DFT results

Calculations on a surface Zr atom (bonded to 6 O, and to S of the adsorbate; 1.1 Å below the adsorbate-free surface's top heavy atom) beside intact adsorbed EtSH on bare monoclinic ZrO2(-111) (coverage 0.75 per nm²) with HSE06 ΔSCF on r2SCAN+rVV10 geometries (remark: its lab check passed, but had no case like this; its calibration, in a metal, may not carry over; less sure for a transition metal in a compound) yield an E$_B$(Zr 3d5/2) (adsorbate-free surface E$_{vac}$ = 0, calibrated to one experimental line) of 186.87 eV.